Calculated properties

At the PET-MAD-S 1.6 (machine-learned potential) level, Sr2AlAsO6 (space group Fm-3m) shows a volume of 10.7 Å³ per atom.
According to DFT-HSE06, InAl3P3Sb (space group R3m) has a volume of 23.8 Å³ per atom.
According to N12, RuCu8 (space group I4/mmm) (P = 9 GPa) has a volume of 11.3 Å³ per atom.
According to DFT-PBEsol, Ga2NSb (space group Cm) has a volume of 18.6 Å³ per atom.
At the PET-OMAD-S (machine-learned potential) level, Mg3CdS3Se (space group Cm) shows a volume of 23.9 Å³ per atom.
According to DFT-PBEsol, Ba2SH2 (space group P-3m1) (at 1.5 GPa) has a volume of 23.8 Å³ per atom.
At the DFT (LDA) level, Mo3TeS2Se3 (space group Cm) shows a volume of 19.7 Å³ per atom.
At the DFT-HSE06 level, MgTiNi2 (space group Fm-3m) shows a volume of 13.3 Å³ per atom.
According to PET-OMAD-S (machine-learned potential), Mg2VAs3 (space group Cmc2_1) has a volume of 24.8 Å³ per atom.
At the DFT-r2SCAN level, Al3NP2 (space group Imm2) (at 15 GPa) shows a volume of 14.8 Å³ per atom.
According to DFT-r2SCAN, KCs2P (space group Fm-3m) has a volume of 38.7 Å³ per atom.
According to HSE06+D3(BJ), MgTl2S4 (space group R-3m) has a volume of 23.6 Å³ per atom.
At the DFT (LDA) level, Nb2CN (space group Pmmn) shows a volume of 10.6 Å³ per atom.
According to r2SCAN+D3(BJ), AgGaSSe (space group R3m) has a volume of 23.6 Å³ per atom.
At the SevenNet-0 (machine-learned potential) level, Sn3Ge4C (space group P3m1) (at 1.5 GPa) (remark: doubtful: it relaxed to a cell whose proportions differ from the given one's by over 8%) shows a volume of 23.4 Å³ per atom.
At the PET-OMat-S (machine-learned potential) level, Sn2GeC5 (space group P3m1) shows a volume of 12.9 Å³ per atom.